As measured, unstrained SiC (4H, P63mc) has a hole mass of 1 m_e (density-of-states). MGGAC gives SiC (P3m1) (+2% biaxial strain in the (11-20) plane, other dimensions held) a directionally averaged hole effective mass (harmonic mean) of 0.599 m_e.
r²SCAN predicts that BaMoAsO6 (P-31c, trigonal) has a computed bandgap of 0.41 eV.